Calculated properties

crystal  case  method  unpaired electrons (charge +4)  unpaired electrons (charge +2)  unpaired electrons (charge +1)  unpaired electrons (charge 0)  unpaired electrons (charge -1)  unpaired electrons (charge -2)
alpha-LaB₃O₆  C atom occupying an O lattice site (CO), 8f (0.1, 0.31, 0.99)  r2SCAN with HSE06 band edges  0.00  0.00  1  0.00  1  0.00